* zinc monoxide (ZnO) in R3m, (11-20) facet, 6.4 Å thick film: DFT-PBEsol VBM depth below vacuum 6.09 eV [experiment: ZnO (P63mc): ionisation energy 7.82 eV (photothreshold)]
* ScInAl2N4 in P3m1, (11-20) surface, 8.3 Å film: revTPSS VBM depth below vacuum 4.68 eV